clean W(110), reaction HfCl4 → HfCl3* + Cl* at a full inhibitor layer of pyridine (bound by pyridine → C5H4N* + ½ H2; 4.7 per nm²), less one molecule per cell,, slab cell with a surface area of 1.48 nm² by r2SCAN+rVV10 (remark: the inhibitors move aside, over an unknown barrier) → d(Hf–Cl) of the reacting pair at the TS 3.40 Å, d(Cl–W) of the reacting pair at the TS 2.43 Å